Calculated properties

Within r2SCAN, silicon solute at the Σ11[1-10](113) symmetrical tilt grain boundary in face-centered cubic rhodium (substituting for Rh 1.3 Å from the boundary plane, one solute atom per 0.84 nm²) (remark: this method missed its lab check) is found to have a segregation energy from substitutional solution in bulk rhodium (negative when the solute is bound) of -0.30 eV.

Within ωB97M(2)//PBE0-D3(BJ), the gas-phase reaction Ti(iBu)(NMe2)3 → TiH(NMe2)3 + Me2C=CH2 (remark: not checked against measurements) is found to have a 298 K reaction enthalpy of 104.2 kJ mol⁻¹.

Within RPBE//r²SCAN+rVV10, the etch step *NH + HCl(g) → Cl (on 1 Zr) + *NH-H (HCl splitting its H-Cl bond; once the site has reacted with 1 HCl) on bare ZrN(100) (1.36 nm² cell) (remark: not checked against measurements) is found to have a reaction energy with the separated reactants as the zero of energy of -1.81 eV.

gaseous Ge(NMe2)4 (name: tetrakis(dimethylamino)germane) was studied in r²SCAN-D4//ωB97X-D3(BJ) (remark: not checked against measurements), where its vertical ionization energy equals 6.79 eV and its adiabatic ionization energy equals 6.73 eV.

An In atom (bonded to 6 O; 3.08 Å from the defect) at interstitial H (charge -1; as a hydroxyl; nearest metals Ga at 2.3 Å, Ga at 2.5 Å, Zn at 2.8 Å, In at 2.9 Å and In at 3.0 Å) in a-InGaZnO4 was studied in r2SCAN (remark: not checked against measurements; a learned potential made the glass; it may ionize in a larger cell; metals trap two of the electrons, and in HSE06 such forms are almost never as stable as charge +1; includes a lasting rearrangement of the glass; without the cell's charged background, about 0.2 eV higher per unit of positive charge; with the core hole its sign may differ), where its In 1s BE shift (initial state only) vs. mean In BE of the defect-free film equals -0.47 eV and its In 1s binding energy shift in the initial-state approximation, relative to the same atom without the defect equals -0.26 eV.

Within r2SCAN, an O atom (bonded to 1 In and 3 Zn; 3.86 Å from the defect) at interstitial H (charge -1; as H on metal; nearest metals Zn at 1.7 Å, Zn at 1.9 Å, Zn at 2.3 Å, Zn at 2.6 Å and Zn at 3.1 Å) in amorphous ternary oxide containing indium and zinc in a mole ratio of 1 to 5 (remark: not checked against measurements; a learned potential made the glass; usually not the lowest form at this charge; without the cell's charged background, about 0.2 eV higher per unit of positive charge; with the core hole its sign may differ) is found to have an O 1s BE shift (initial state only) vs. mean O BE of the defect-free film of 0.16 eV and an O 1s binding energy shift in the initial-state approximation, relative to the same atom without the defect of 0.01 eV.

Within PBEsol, a single Cu adatom at an A step (with a square microfacet), with Sn in every second site of its edge, of Cu(111) (remark: the same calculation in r2SCAN+rVV10 missed its lab check on metal adatoms; the adatom is metastable, as it's lower once it enters or rearranges the surface; the added element's arrangement is assumed) is found to have an adatom binding energy at the foot of the step, relative to the free atom (negative if bound) of -3.730 eV.

B2 ScZn (r2SCAN structure) was studied in LAK, where its areal ballistic conductance for transport normal to the (001) plane equals 0.630 ×10¹⁵ S/m², its areal ballistic conductance for transport normal to the (110) plane equals 0.716 ×10¹⁵ S/m² and its areal ballistic conductance for transport normal to the (111) plane equals 0.737 ×10¹⁵ S/m².

Within harmonic transition-state theory on r²SCAN+rVV10//rev-vdW-DF2, RuCl2(CO)3* + AlCl2* → RuCl(CO)3* + AlCl3* on RuAl(100) (Al termination) (remark: the same calculation in rev-vdW-DF2 missed its lab check on barriers; no saddle, as the path falls straight to the products) is found to have a log10(kf/s⁻¹) at 200 °C, per site at unit coverages of 11.1, a log10(kf/s⁻¹) at 300 °C, per site at unit coverages of 11.3, a log10(kf/s⁻¹) at 400 °C, per site at unit coverages of 11.5 and a log10 of the site-normalized backward rate constant in s⁻¹ at unit coverages, 300 °C of 0.8.

Within HISS, Se substituting for O (Se_O) in α-Al2O3 [R-3c, No. 167] (net spin 0 μB at charge +6 and 1 μB at charge +5) (remark: it has rearranged away from the named sites; an unsure charge correction; such values missed their lab check) is found to have a lattice relaxation energy in charge state +6, starting from the relaxed structure of charge state +5 of 1.55 eV and a lattice relaxation energy in charge state +5, starting from the relaxed structure of charge state +6 of 3.10 eV.

Within transition-state theory on r²SCAN+rVV10, tricarbonyl(1,3-cyclohexadiene)ruthenium adsorbed on a full inhibitor layer of butylphosphonic acid (bound by BuPO3H2 → PC4H10O3* + ½ H2; 5.7 per nm²) on bare Ru(0001) (1.57 nm² cell) (remark: not checked against measurements; the reference layer relaxed to a lower form; with estimated vibrations) is found to have a log10 of the molecular desorption rate constant in s⁻¹ at 150 °C of 12.3.

the gas-phase reaction Hf(CH3O)3Cp + HOSiH2OSiH2OH → Hf(OSiH2OSiH2OH)(CH3O)3 + CpH (second reactant: a molecular model of a pair of neighbouring silanols; surface modeled: silica) was studied in ωB97X-D3(BJ) (remark: another of the model's groups binds in the highest saddle, which may lie too low), where its entropy of activation at 298 K and 1 bar (singlet pathway, from separated reactants) equals -222.3 J/(mol K) and its ΔE_ZPE (singlet TS minus separated reactants) equals -7.3 kJ mol⁻¹.